DFT results

Sc4InN5 (R-3m), -3% biaxial strain in the (0001) plane; PBE (remark: doubtful: the gap is so narrow that the bands may be inverted); hole effective mass m_h* harmonically averaged over directions: 0.394 m₀
La2ScFeO6 (R-3); mBJ (remark: doubtful); hole effective mass m_h* harmonically averaged over directions: 1.220 m₀
Ge3SiO8 (P2/m), at 10 GPa; GLLB-SC; hole effective mass m_h* harmonically averaged over directions: 1.585 m₀
indium scandium oxide (InScO3) (P63/mmc); PBEsol (remark: doubtful); hole effective mass m_h* harmonically averaged over directions: 0.668 m₀
HCl (I4mm), under 3 GPa pressure; r2SCAN+D3(BJ); hole effective mass m_h* harmonically averaged over directions: 1.068 m₀
PbGe2SiO8 (C2), with the lattice vectors of SnGe2SiO8; PBE (remark: doubtful); hole effective mass m_h* harmonically averaged over directions: 4.149 m₀
CaTiO3 (Amm2); SCAN; hole effective mass m_h* harmonically averaged over directions: 1.281 m₀
Na3BiSbCl9 (P3m1); RPBE; hole effective mass m_h* harmonically averaged over directions: 0.695 m₀
potassium lanthanum titanium oxide (KLaTi2O6) (Pmm2); PBE (remark: doubtful); hole effective mass m_h* harmonically averaged over directions: 1.356 m₀
lanthanum yttrium niobium oxide (LaYNb2O8) (C2), applied [100]–[010] shear of +4.5%; PBE (remark: doubtful); hole effective mass m_h* harmonically averaged over directions: 1.789 m₀
SnO2 (P6222); PBEsol (remark: doubtful); hole effective mass m_h* harmonically averaged over directions: 6.633 m₀
ordered Ge2.5Si0.5N4 (F-43m), ε_[001] = +0.5%, uniaxial; LDA; hole effective mass m_h* harmonically averaged over directions: 0.713 m₀
MgB2H8 (P42nm), biaxially strained by -0.5% in the (100) plane; LDA; hole effective mass m_h* harmonically averaged over directions: 1.903 m₀
ordered AlP0.75Sb0.25 (Amm2); PBEsol; hole effective mass m_h* harmonically averaged over directions: 0.258 m₀
ordered Sn0.5Ge0.5O2 (Pmn21), ε_[100] = -1%, uniaxial; PBEsol; hole effective mass m_h* harmonically averaged over directions: 1.420 m₀; strain energy: 1.180 meV/atom; tension-positive uniaxial stress: -3.283 GPa
Sr2HfTiO6 (P4/mmm), +4.5% biaxial strain in the (110) plane; GLLB-SC (remark: doubtful); hole effective mass m_h* harmonically averaged over directions: 1.734 m₀
AlB2N3 (Cm); MS2; hole effective mass m_h* harmonically averaged over directions: 1.076 m₀
Ge3Hf3N8 (P-6), biaxially strained by -2% in the (0001) plane; PBE; hole effective mass m_h* harmonically averaged over directions: 1.461 m₀; strain energy: 9.781 meV/atom; average in-plane stress (tensile positive): -4.988 GPa
Sr2AlTaO6 (P4/mmm); PBEsol (remark: doubtful); hole effective mass m_h* harmonically averaged over directions: 1.229 m₀
HgZnSSe (R3m); PBE (remark: doubtful: the gap is so narrow that the bands may be inverted); hole effective mass m_h* harmonically averaged over directions: 0.078 m₀
bismuth iron oxide (BiFeO3) (R3m); PBE; hole effective mass m_h* harmonically averaged over directions: 1.283 m₀; max. atomic spin moment m_s: 3.512 μ_B [measured: BiFeO3 (R3c): ordered moment 3.8 μB (for Fe, approximate)]
scheelite-type AgTcO4 (I41/a), +1% uniaxial strain along [001]; PBE (remark: doubtful); hole effective mass m_h* harmonically averaged over directions: 2.356 m₀
PbTi2SnO6 (P4mm), -1.5% biaxial strain in the (110) plane; r2SCAN; hole effective mass m_h* harmonically averaged over directions: 0.491 m₀; strain energy: 2.944 meV/atom; average in-plane stress (tensile positive): -2.152 GPa
K5NaSe3 (P-62m); r2SCAN; hole effective mass m_h* harmonically averaged over directions: 1.552 m₀
ordered Sn0.5Ge0.5N (Ima2), biaxially strained by -1.5% in the (001) plane; vdW-DF-C09; hole effective mass m_h* harmonically averaged over directions: 0.541 m₀; strain energy: 4.708 meV/atom; average in-plane stress (tensile positive): -3.627 GPa
YSc3In2N6 (Cm), -0.75% uniaxial strain along [100]; PBE (remark: doubtful); hole effective mass m_h* harmonically averaged over directions: 0.485 m₀
Ge2As2Te5 (P-3m1), biaxially strained by -1.6% in the (0001) plane; rev-vdW-DF2 (remark: doubtful: the gap is so narrow that the bands may be inverted); hole effective mass m_h* harmonically averaged over directions: 0.121 m₀
lithium tantalum niobium sulfide (Li2TaNbS6) (R3); TPSS; hole effective mass m_h* harmonically averaged over directions: 0.697 m₀
YInGa2O6 (P-3m1), +3% biaxial strain in the (0001) plane; LDA; hole effective mass m_h* harmonically averaged over directions: 1.930 m₀
HfGeO4 (C2/m); LDA+U; hole effective mass m_h* harmonically averaged over directions: 2.236 m₀
3R-MoSe2 (R3m); LDA; hole effective mass m_h* harmonically averaged over directions: 0.909 m₀ [measured: MoSe2 (phase not stated): hole mass 0.75 m_e (monolayer, spin-resolved, heavier of two spin-split valence bands)]
ordered In0.6Ga0.4P (I-4m2), ε_[100] = -1.2%, uniaxial; LDA; hole effective mass m_h* harmonically averaged over directions: 0.167 m₀; strain energy: 1.113 meV/atom; tension-positive uniaxial stress: -1.311 GPa